r2SCAN meta-GGA predicts that ordered ZnSn0.5Ge0.5As2 (space group I-4) has a hole conductivity effective mass (directional harmonic mean) of 0.081 m0.

DFT-LDA gives Sr2CaTe3 (space group P-3m1) a hole conductivity effective mass (directional harmonic mean) of 0.309 m0, an isotropic shear modulus μ (Hill approximation) of 24.57 GPa, an aggregate Young's modulus Y (VRH) of 61.42 GPa, an elastic stiffness coefficient c11 of 71.58 GPa and an elastic stiffness coefficient c12 of 21.19 GPa.

r2SCAN meta-GGA predicts that ordered In0.25Ga0.5Al0.25Sb (space group Cm) has a hole conductivity effective mass (directional harmonic mean) of 0.091 m0.

GGA-PBEsol gives Na2H6GeO6 (space group R-3) a hole conductivity effective mass (directional harmonic mean) of 2.342 m0, an elastic stiffness coefficient c11 of 67.80 GPa, an elastic stiffness coefficient c12 of 23.14 GPa, an elastic stiffness coefficient c13 of 48.68 GPa and an elastic stiffness coefficient c33 of 63.55 GPa.